Q: What does harmonic transition-state theory on rev-vdW-DF2 give for the reaction CH3CH* → CH3* + CH* on Al/Ru-terminated RuAl(110) (remark: this method missed its lab check on barriers)?
A: The log₁₀ of the forward rate constant k<sub>f</sub> (s⁻¹) at 200 °C is 3.3, the log₁₀ of the forward rate constant k<sub>f</sub> (s⁻¹) at 300 °C is 5.2, the log₁₀ of the forward rate constant k<sub>f</sub> (s⁻¹) at 400 °C is 6.5 and the log10 k<sub>b</sub> (s⁻¹ per site, unit coverages) at 300 °C is 1.4.